With r2SCAN+rVV10, we obtain for 1,3-dimethylimidazol-2-ylidene adsorbed on amorphous Al2O3 with 7.2 OH per nm² (1.11 nm² cell) (remark: not checked against measurements; one patch of a glass that a learned potential made; the slab has a lower form) a molecular ΔE_ads (negative for binding) of -1.89 eV.
Calculations on the reaction HfCp(NMe2)3 → C11H22HfN3* + H* (by C-H scission; HfCp(NMe2)3 = (cyclopentadienyl)tris(dimethylamido)hafnium) at a full inhibitor layer of (dimethylamino)trimethylsilane (bound by SiMe3(NMe2) → SiC5H14N* + ½ H2; 2.0 per nm²), less one molecule per cell, on clean W(110) surface (lateral cell area: 1.48 nm²) with rev-vdW-DF2//r2SCAN+rVV10 (remark: not checked against measurements; an unconfirmed saddle) yield an ETS relative to the separated reactants of -0.96 eV, an activation energy from the adsorbed state of 0.90 eV and a TS energy on the inhibited surface relative to that on the uninhibited surface, each at its best site of 1.71 eV.
With r2SCAN-D4/SMD//B3LYP-D4 with 12 explicit outer waters, we obtain for the equilibrium [PtCl₂(H₂O)₂](aq) + Cl⁻(aq) ⇌ [PtCl₃(H₂O)]⁻(aq) + H₂O (remark: the same calculation in ωB97M-V/SMD missed its lab check; the method's mean absolute error on like measurements is 1.9 log units) a log10 of the stability constant at 25 °C of 3.6.
With r2SCAN+rVV10, we obtain for the band of the scissor of CH2 bonded to C and N (mixed with the antisymmetric deformation of CH3 bonded to C; 2 modes per cell) at the reacting site after the step Si-H* + Hf(NEtMe)4 → Si-Hf(NEtMe)3* + HNEtMe on fully H-covered Si(111) surface (one terminal H per first-layer Si) (lateral cell size 1.2 nm²) (remark: the product may have lower forms) a contribution of the assigned motion to the band of 44 %.
Calculations on O vacancy in the vicinity of the a-Al₂O₃/a-ZrO₂ interface (5.7 Å from interface 1 in a-ZrO₂, coordinated by 3 Zr) with TASK (remark: one site in one model; shallow levels aren't counted; a lower structure may be missing) yield an energetically favored charge state with the Fermi level at the top of the valence band of amorphous ZrO₂ of 2 e and an equilibrium charge state at EF = EC in a-ZrO₂ of 0.00 e.
Calculations on the gas-phase reaction between MoO₂Cl₂ and SiH₄ yielding the addition product Mo(SiH₃O)(OH)Cl₂ with r2SCAN-D4//ωB97X-D3(BJ) (remark: not checked against measurements) yield a 298 K reaction enthalpy of -28.3 kJ/mol.
Calculations on Ni substituting for Si at the Σ5 (210)[001] symmetric tilt grain boundary in fluorite NiSi2 (one antisite atom per 1.30 nm²) with r2SCAN (remark: not checked against measurements; the cut leaves faces that lie above the crystal's plain ones) yield a ΔW_sep per antisite atom (Rice-Wang, negative for embrittlement), antisite atom at its as-cleaved position of 1.18 eV, a change in the work of separation per area (antisite atom left where the cleavage finds it) of 0.15 J/m² and a free-surface segregation energy from a substitutional site in bulk NiSi2 (negative if bound) (antisite atom left where the cleavage finds it) of 0.97 eV.
With ωB97X-D3(BJ), we obtain for gaseous AlMe(OMe) (name: methoxo(methyl)aluminium) a zero-point energy correction of 2.102 eV.
Calculations on an isolated slab with 6 metal-atom layers built from bulk P21/c HfO₂ in the (100) orientation (HCl coverage of 2 per 27 Å² on each side) with r2SCAN+rVV10 (remark: not checked against measurements) yield a ⟨d(Cl–cation)⟩ for surface Cl bound to 1 cation of 2.39 Å, an average partial charge (Bader) on surface Cl attached to 1 cation of -0.63 e, an avg. bond length of surface O (CN = 4) of 2.17 Å, an average Bader charge of 4-fold coordinated surface O of -1.34 e, an average bond length d_avg between surface OH and its 2 coordinating cations of 2.14 Å and a mean net Bader charge of OH bridging 2 cations at the surface of -0.66 e.
With PBEsol, we obtain for the band of the O-H stretch of hydrogen-bonded OH bonded to Si (2 modes per cell) at the reacting site before the step Hf-O-H* + ZrCl4 → Hf-O-ZrCl3* + HCl (earlier: HfCl4 binds at O-H and loses Cl as HCl, then H2O replaces the grafted group's Cl with OH, releasing HCl (three times)) on OH-terminated α-cristobalite SiO₂(101) with 4.9 single Si-OH groups per nm² (lateral cell size 1.6 nm²) (remark: such values missed their lab check in r2SCAN+rVV10) an intensity-weighted centroid of the harmonic frequencies of 3069 cm-1.
Calculations on the Mo-terminated A15 Mo3Al(001) / 8.2 F atoms per nm² / AlMo2-terminated A15 Mo3Al(001) junction (bottom-up layer sequence, 0° between close-packed rows) with RPBE (remark: the same calculation in r2SCAN missed its lab check; an idealized interface; a lower structure may exist) yield a work of separation along the weakest cleavage plane of 1.49 J/m².
Calculations on the reaction MoO2(acac)2(g) + 4/3 O3(g) → Mo(s) + 10 CO(g) + 7 H2(g) (acac: acetylacetonate) with ωB97M(2) with measured sublimation enthalpies (remark: the same calculation in ωB97M-V missed its lab check) yield a change in enthalpy on reaction, ΔH, at 298 K of -0.60 eV.